PBEsol gives CoAu2CuSn2 (Immm) (+1.5% uniaxial strain along [100]) (remark: not the ground state; without LO-TO splitting) a top zone-centre optical mode of 197 cm^-1.
r²SCAN+D3(BJ) predicts that trigonal silver aluminium sulfide (P3m1) (remark: without LO-TO splitting) has a top zone-centre optical mode of 454 cm^-1.
LDA gives cubic In1 La3 S1 (Pm3̄m) (remark: without LO-TO splitting) a top zone-centre optical mode of 377 cm^-1.
MACE-MPA-0+D3(BJ) (machine-learned potential) gives rhombohedral Fe1 Na1 O3 (R3̄) (remark: without LO-TO splitting) a top zone-centre optical mode of 484 cm^-1.
SevenNet-l3i5+D3(BJ) (machine-learned potential) gives Ba2HFCl2 (P-4m2) (remark: without LO-TO splitting) a top zone-centre optical mode of 900 cm^-1.
PET-MAD-S 1.6 (machine-learned potential) predicts that rhombohedral C3 Nb1 Ta1 Ti2 (R3m) (remark: without LO-TO splitting) has a top zone-centre optical mode of 692 cm^-1.
HSE06 gives SrMn2Sb2 (P-3m1) (+2% biaxial strain in the (0001) plane) (remark: not the ground state; doubtful: it relaxed to a cell whose proportions differ from the given one's by over 8%; without LO-TO splitting) a top zone-centre optical mode of 175 cm^-1.
LDA predicts that orthorhombic germanium monoxide (Imm2) (at 4 GPa) (remark: without LO-TO splitting) has a top zone-centre optical mode of 554 cm^-1.
PBEsol gives Al2PSb (P3m1) (+3% biaxial strain in the (0001) plane) (remark: without LO-TO splitting) a top zone-centre optical mode of 401 cm^-1.
PBEsol predicts that In4AsPSb2 (I-4) (+2% uniaxial strain along [001], other dimensions held) (remark: without LO-TO splitting) has a top zone-centre optical mode of 290 cm^-1.
PET-OMAD-S (machine-learned potential) gives tetragonal Ag1 Al1 Cd2 Te4 (I4̄2m) (remark: without LO-TO splitting) a top zone-centre optical mode of 299 cm^-1.
SevenNet-l3i5 (machine-learned potential) gives SrCu2Te2 (P-3m1) (remark: without LO-TO splitting) a top zone-centre optical mode of 147 cm^-1.